DFT results

DFT (r2SCAN) predicts that the HfGa3/β-Ga2O3 (100) interface has a specific interfacial energy of -0.46 J/m².